First-principles data

Within HISS, nitrogen substituting for oxygen in amorphous gallium zinc oxide with Ga:Zn = 5:1 (mean over sites, Fermi level at the conduction band minimum, against ½N2 and ½O2) (remark: a learned potential made the glass; not checked against measurements, and a related check on crystals missed; a single hole may be bound too weakly) is found to have an E^f (q = 0) of 4.71 eV.
Within optB88-vdW//rev-vdW-DF2, AlHCp adsorbed on Al/Ru-terminated RuAl(110) (remark: the same calculation in rev-vdW-DF2 missed its lab check; an adsorbate's ring lies on the surface, and has nearly left its metal; some starts fell apart, so it may be short-lived) is found to have a formation energy with Al(s), CH4(g) and H2(g) as reference states of 3.08 eV.
O-precovered Ru(0001) (9.8 O per nm²) with adsorbed CHOH (1.02 nm² surface supercell) was studied in r²SCAN+rVV10//rev-vdW-DF2 (remark: the same calculation in rev-vdW-DF2 missed its lab check on clean surfaces), where its formation energy w.r.t. CH4(g) + H2O(g) + H2(g) equals 1.41 eV.
Within optB88-vdW//rev-vdW-DF2, CH2CHC/D0_23-ZrAl3(110) (Al-terminated) (remark: the same calculation in rev-vdW-DF2 missed its lab check) is found to have an E_form using CH4 gas and H2 gas as references of 3.10 eV.
RhCl adsorbed on Al/Rh-terminated RhAl(110) precovered with 7.9 CH per nm² (1.01 nm² cell) was studied in optB88-vdW//rev-vdW-DF2 (remark: the same calculation in rev-vdW-DF2 missed its lab check on clean surfaces; the surface itself rearranges; the search may have missed a lower arrangement of the layer), where its formation energy with Rh(s), HCl(g) and H2(g) as reference states equals -1.31 eV and its shift in adsorption energy vs. the clean surface (positive if weaker) equals -1.03 eV.
an O vacancy in amorphous In-Ga-Sn oxide (In:Ga:Sn = 4:1:1) (mean over sites, Fermi level at the conduction band minimum, against ½O2) was studied in HSE06 (remark: a learned potential made the glass; not checked against measurements), where its E^f (q = +2) equals 2.25 eV.
interstitial O near the interface of amorphous HfO2 on amorphous Al2O3 (1.7 Å into the amorphous Al2O3 from interface 1, bonded to 2 Al + 1 Hf at charge +2, bonded to 3 Al at charge -2, Fermi level at the VBM of amorphous HfO2, against O2 molecules) was studied in HSE06 (remark: one site in one model; the defect moves or rebonds away from this site; not checked against measurements), where its defect formation energy E_f for q = +2 equals -1.18 eV.
Within r²SCAN+rVV10//rev-vdW-DF2, RhCp(CO) adsorbed on Rh(100) (remark: the same calculation in rev-vdW-DF2 missed its lab check; a ligand is bound by another atom than usual; an adsorbate's ring lies on the surface, and has nearly left its metal) is found to have a ΔE_form (ref. Rh(s), CH4(g), H2O(g), H2(g)) of 5.47 eV.